First-principles data

Q: What does rev-vdW-DF2 give for the surface step RuF₅* + B* → RuF₄* + BF* on an Ru(0001) slab carrying 23.6 preadsorbed B atoms per nm² (1.02 nm² cell) (remark: this method missed its lab check on clean surfaces' barriers; the surface itself rearranges; the layer rearranges into a higher form than its reference, and a lower one may exist; an adsorbed state may be short-lived; it may split as it lands; the layer has a lower arrangement that the search missed; the search may have missed a lower arrangement of the layer; only an estimate, as no saddle converged; the top lies below the separated reactants or products)?
A: The activation barrier from reactants adsorbed at infinite separation is -0.05 eV.

Q: What does r²SCAN+rVV10//rev-vdW-DF2 give for *MoCl₅ + *SiI₃ → *MoCl₄ + *SiClI₃ on Si-terminated Mo₅Si₃(110) (remark: the same calculation in rev-vdW-DF2 missed its lab check; the saddle has no imaginary mode on a rigid slab; further bonds break past the saddle)?
A: The activation barrier from reactants adsorbed at infinite separation is 0.83 eV.

Q: What does rev-vdW-DF2 give for the surface step MoCl₅* + Si* → MoCl₄* + SiCl* on an Mo(321) slab carrying 5.4 preadsorbed Si atoms per nm² (1.11 nm² cell) (remark: this method missed its lab check on clean surfaces' barriers; an adsorbed state may be short-lived; it may split as it lands; a lower minimum lies just before the saddle; the top lies below the separated reactants or products)?
A: The activation barrier from reactants adsorbed at infinite separation is -0.05 eV.

Q: What does optB88-vdW//rev-vdW-DF2 give for the reaction H2O* + O* → 2 OH* on Al-terminated D023-ZrAl3(110) (remark: the same calculation in rev-vdW-DF2 missed its lab check; the barrier may be too low, as DFT didn't follow the whole path)?
A: The activation barrier from reactants adsorbed at infinite separation is 0.19 eV.

Q: What does r²SCAN+rVV10//rev-vdW-DF2 give for the reaction CuI* + H* → Cu* + HI* on Al-terminated θ-CuAl2(001) precovered with 19.2 H per nm² (1.46 nm² cell) (remark: the same calculation in rev-vdW-DF2 missed its lab check on clean surfaces' barriers; the layer rearranges into a higher form than its reference, and a lower one may exist; the path's real top is probably higher; only an estimate, as no saddle converged)?
A: The activation barrier from reactants adsorbed at infinite separation is 2.04 eV.

Task: estimate the r²SCAN+rVV10//rev-vdW-DF2 result for the step from cyclo[C(CHCH₂)CHCHCHCH]* and O* (initial state) to cyclo[C(CHCH)CHCHCHCH]* and OH* (final state) on the Rh(100) facet (remark: the same calculation in rev-vdW-DF2 missed its lab check).
Answer: activation barrier from reactants adsorbed at infinite separation 1.29 eV

Task: estimate the rev-vdW-DF2 result for the reaction Pt(MeCp)* + O* → Pt(cyclo[C(CH2)CHCHCHCH])* + OH* on Pt(111) (remark: this method missed its lab check; the barrier may be too low, as DFT didn't follow the whole path).
Answer: activation barrier from reactants adsorbed at infinite separation 1.02 eV

Q: What does rev-vdW-DF2 give for the reaction IrCp(CO)2* + O* → IrCp(CO)* + CO2* on Ir(111) precovered with 5.0 O per nm² (1.61 nm² cell) (remark: this method missed its lab check on clean surfaces' barriers; an adsorbate's ring lies on the surface, and has nearly left its metal)?
A: The activation barrier from reactants adsorbed at infinite separation is 1.65 eV.

Task: estimate the optB88-vdW//rev-vdW-DF2 result for the reaction of adsorbed Al(C₂H₅)₃ with adsorbed CuCl to form adsorbed Al(C₂H₅)₃Cl and an adsorbed copper atom on Al/Cu-terminated η2-CuAl(001), with cell axes ordered b < c < a (remark: the same calculation in rev-vdW-DF2 missed its lab check; only an estimate, as no saddle converged).
Answer: activation barrier from reactants adsorbed at infinite separation 0.69 eV

Task: estimate the optB88-vdW//rev-vdW-DF2 result for the reaction H2* + Br* → HBr* + H* on Si-terminated ZrSi2(021) (axes c < a < b) (remark: the same calculation in rev-vdW-DF2 missed its lab check).
Answer: activation barrier from reactants adsorbed at infinite separation 1.36 eV

Q: What does RPBE//rev-vdW-DF2 give for the surface reaction NiCl₂* + Si* ⟶ NiCl* + SiCl* over Si-terminated NiSi₂(111) with 15.6 nm⁻² of preadsorbed Si (1.15 nm² cell) (remark: an adsorbed state may be short-lived; it may split as it lands; the surface itself rearranges; a lower path, on which other bonds change too, may exist; the path may rise further; only an estimate, as no saddle converged)?
A: The activation barrier from reactants adsorbed at infinite separation is 0.53 eV.

Q: What does rev-vdW-DF2 give for the reaction Co(tmeda)Cl2* + BH2* → Co(tmeda)Cl* + BH2Cl* on Co(0001) (tmeda: tetramethylethylenediamine) (remark: this method missed its lab check; a bond is so stretched that an adsorbate may be little more than its pieces; the barrier may be far too high, as the path may not begin at the reactant's lowest pose; the path's real top is probably higher; only an estimate, as no saddle converged; further bonds break past the saddle)?
A: The activation barrier from reactants adsorbed at infinite separation is 1.59 eV.

Task: estimate the r²SCAN+rVV10//rev-vdW-DF2 result for the reaction TiCpCl3* + H* → TiCl3* + CpH* on Al-terminated Al3Ti(110) precovered with 17.1 H per nm² (1.4 nm² cell) (remark: the same calculation in rev-vdW-DF2 missed its lab check on clean surfaces' barriers; the layer rearranges into a higher form than its reference, and a lower one may exist; the barrier may be too high, as the path starts above the reactants' lowest state; the search may have missed a lower arrangement of the layer; a lower path, on which other bonds change too, may exist; the path may rise further; only an estimate, as no saddle converged).
Answer: activation barrier from reactants adsorbed at infinite separation 3.99 eV

Task: estimate the RPBE//rev-vdW-DF2 result for the reaction Ni(tmeda)Cl2* + SiH3* → Ni(tmeda)Cl* + SiH3Cl* on Ni/Si-terminated NiSi(010) (axes b < a < c) (tmeda: tetramethylethylenediamine) (remark: a pose with a barely broken bond is lower; the path may rise further; may include a sideways shift of the top layer, which this method favours; only an estimate, as no saddle converged).
Answer: activation barrier from reactants adsorbed at infinite separation 0.55 eV

Q: What does RPBE//rev-vdW-DF2 give for the reaction TiCpCl3* + Si* → TiCpCl2* + SiCl* on Si-terminated TiSi(210) (axes b < c < a) (remark: the saddle is only one stage's, and another may be higher; DFT didn't follow the whole path)?
A: The activation barrier from reactants adsorbed at infinite separation is 0.55 eV.

Task: estimate the RPBE//rev-vdW-DF2 result for the reaction RuF5* + H* → RuF4* + HF* on Ru/Si-terminated CsCl-type RuSi(110) precovered with 10.3 H per nm² (0.97 nm² cell) (remark: the layer rearranges into a higher form than its reference, and a lower one may exist; it may split as it lands; an adsorbed state may be short-lived; the barrier may be far too high, as the path may not begin at the reactant's lowest pose; the surface itself rearranges; a lower path, on which other bonds change too, may exist).
Answer: activation barrier from reactants adsorbed at infinite separation 2.74 eV